First-principles data

Task: estimate the PBEsol result for HgMgZnSe3 [P1].
Answer: ΔE_mix vs. Imm2 HgZn2Se3 and Imm2 HgMg2Se3 5.230 meV/atom